{"formula": "vanadium disilicide", "sg": "No. 180", "case": "bromine trapped by the vanadium vacancy", "xc": "PBEsol on rescaled r²SCAN geometries", "remark": "not checked against measurements; the lowest interstitial has a host atom off its site, which may take a high barrier to reach; in the undisturbed crystal it would dissolve less, bind to vacancies much more strongly and perhaps move faster", "common logarithm of the vacancy content per matrix atom that puts half of the Br in Br–vacancy complexes at 100 °C": -57.5, "common logarithm of the vacancy content per matrix atom that puts half of the Br in Br–vacancy complexes at 400 °C": -32.1, "common logarithm of the vacancy content per matrix atom that puts half of the Br in Br–vacancy complexes at 800 °C": -20.3}
{"formula": "pentatitanium trisilicide", "sg": "No. 193", "case": "V_Ti–Br complex, lowest-energy Ti site", "xc": "RPBE on rescaled r²SCAN geometries", "remark": "not checked against measurements; includes the vacancy's move to another kind of site", "common logarithm of the vacancy content per matrix atom that puts half of the Br in Br–vacancy complexes at 100 °C": -7.1, "common logarithm of the vacancy content per matrix atom that puts half of the Br in Br–vacancy complexes at 400 °C": -4.6, "common logarithm of the vacancy content per matrix atom that puts half of the Br in Br–vacancy complexes at 800 °C": -3.5}
{"formula": "ruthenium aluminide", "sg": "No. 221", "case": "V_Ru–Br complex", "xc": "PBEsol on rescaled r²SCAN geometries", "remark": "not checked against measurements; the small cell strains the interstitial, raising its energy", "common logarithm of the vacancy content per matrix atom that puts half of the Br in Br–vacancy complexes at 100 °C": -72.4, "common logarithm of the vacancy content per matrix atom that puts half of the Br in Br–vacancy complexes at 400 °C": -40.7, "common logarithm of the vacancy content per matrix atom that puts half of the Br in Br–vacancy complexes at 800 °C": -26.0}
{"formula": "zirconium nitride", "sg": "No. 225", "case": "V_N–Br complex", "xc": "PBEsol on rescaled r²SCAN geometries", "remark": "not checked against measurements; the small cell strains the interstitial, raising its energy", "common logarithm of the vacancy content per matrix atom that puts half of the Br in Br–vacancy complexes at 100 °C": -82.3, "common logarithm of the vacancy content per matrix atom that puts half of the Br in Br–vacancy complexes at 400 °C": -45.4, "common logarithm of the vacancy content per matrix atom that puts half of the Br in Br–vacancy complexes at 800 °C": -28.3}
{"formula": "tungsten mononitride", "sg": "No. 221", "case": "V_W–Br complex", "xc": "r²SCAN+rVV10 on rescaled r²SCAN geometries", "remark": "not checked against measurements; the lowest interstitial has a host atom off its site, which may take a high barrier to reach; in the undisturbed crystal it would dissolve less, bind to vacancies much more strongly and perhaps move faster; the small cell strains the interstitial, raising its energy", "common logarithm of the vacancy content per matrix atom that puts half of the Br in Br–vacancy complexes at 100 °C": -63.7, "common logarithm of the vacancy content per matrix atom that puts half of the Br in Br–vacancy complexes at 400 °C": -35.3, "common logarithm of the vacancy content per matrix atom that puts half of the Br in Br–vacancy complexes at 800 °C": -22.2}
{"formula": "ditantalum nitride", "sg": "No. 162", "case": "V_N–Br complex, lowest-energy N site", "xc": "r²SCAN+rVV10 on rescaled r²SCAN geometries", "remark": "not checked against measurements; the lowest interstitial has a host atom off its site, which may take a high barrier to reach; in the undisturbed crystal it would dissolve less, bind to vacancies more strongly and perhaps move faster; the small cell strains the interstitial, raising its energy", "common logarithm of the vacancy content per matrix atom that puts half of the Br in Br–vacancy complexes at 100 °C": -31.0, "common logarithm of the vacancy content per matrix atom that puts half of the Br in Br–vacancy complexes at 400 °C": -17.1, "common logarithm of the vacancy content per matrix atom that puts half of the Br in Br–vacancy complexes at 800 °C": -10.6}
{"formula": "aluminum", "sg": "No. 225", "case": "Br at a vacancy trap site", "xc": "RPBE on rescaled r²SCAN geometries", "remark": "not checked against measurements; the small cell strains the interstitial, raising its energy", "common logarithm of the vacancy content per matrix atom that puts half of the Br in Br–vacancy complexes at 100 °C": -40.7, "common logarithm of the vacancy content per matrix atom that puts half of the Br in Br–vacancy complexes at 400 °C": -22.9, "common logarithm of the vacancy content per matrix atom that puts half of the Br in Br–vacancy complexes at 800 °C": -14.7}